gaseous MoCl3I, name: trichloroiodomolybdenum / CCSD(T)//ωB97X-D3(BJ) (remark: not checked against measurements) / vertical ionization energy 8.44 eV / adiabatic ionization energy 8.45 eV / adiabatic electron affinity 2.87 eV
gaseous Fe(chd)(CO)2, name: dicarbonyl(1,3-cyclohexadiene)iron / ωB97M-V//ωB97X-D3(BJ) (remark: not checked against measurements; the double hybrid and the other functionals disagree; a ground state's spin is unsure) / vertical ionization energy 7.23 eV / adiabatic electron affinity 1.52 eV
gaseous WO2(OMe)2, name: dimethoxodioxotungsten / ωB97M-V//ωB97X-D3(BJ) (remark: not checked against measurements) / vertical ionization energy 10.70 eV / adiabatic ionization energy 10.04 eV / adiabatic electron affinity 0.96 eV / anion vertical detachment energy 2.26 eV
gaseous CuCl(NCMe), name: (acetonitrile)chlorocopper / ωB97M-V//ωB97X-D3(BJ) (remark: not checked against measurements; the double hybrid and the other functionals disagree) / vertical ionization energy 8.77 eV
gaseous GeCl2(PH3), name: dichloro(phosphine)germanium / B2GP-PLYP-D3(BJ)//ωB97X-D3(BJ) (remark: not checked against measurements) / vertical ionization energy 9.19 eV / adiabatic ionization energy 8.55 eV / adiabatic electron affinity (the anion is in loosely held pieces) 1.15 eV / anion vertical detachment energy (the anion is in loosely held pieces) 1.75 eV
gaseous ScMe3, name: trimethylscandium / B2GP-PLYP-D3(BJ)//ωB97X-D3(BJ) (remark: not checked against measurements) / vertical ionization energy 8.80 eV / adiabatic ionization energy 8.09 eV / vertical electron affinity 0.44 eV / adiabatic electron affinity 0.65 eV / anion vertical detachment energy 0.76 eV
gaseous AlMe2I, name: iododimethylaluminium / ωB97M-V//ωB97X-D3(BJ) / vertical ionization energy 9.38 eV / adiabatic ionization energy 8.99 eV
gaseous Ti(NMe2)(OH)2, name: (dimethylamido)dihydroxotitanium / ωB97M-V//ωB97X-D3(BJ) (remark: not checked against measurements) / vertical ionization energy 6.86 eV / adiabatic ionization energy 6.65 eV